Simulation summary

Formula	Symmetry	Method	Result
Sc₃SnB (110) surface	Pm-3m	r²SCAN+rVV10	electron work function 2.57 eV
UMgAl₃	Cmmm	r²SCAN	ΔEf -0.14 eV per atom
Dy2CBr2	R-3m	optB86b-vdW	energy barrier for interlayer sliding 1.10 meV/Å^2
La2Pd2Cd	P4/mbm	r²SCAN	ΔEf -0.80 eV per atom
Os2TiSi	Fm-3m	r²SCAN	density 14.02 g/cm³; energy above the convex hull of competing phases -73 meV/atom; E_coh 7.10 eV per atom; DOS(EF) 0.01 per eV per atom
Y₂MgSn₂	P4/mbm	r²SCAN	magnetic moment 0.00 μB/atom
BaIrGe₃ (101) surface	I4mm	r²SCAN+rVV10	surface energy γ 1.15 J/m²
barium–oxygen complex in a film of Ga₁₃In₂₃N₃₆ of thickness 700 nm and dopant density 1×10¹⁷ cm⁻³	-	VASP (HSE06 on PBE+U geometries)	defect level position above Ev 0.6293 eV; voltage at open circuit 0.748 V; log10(J_dark) -8.93 A/cm²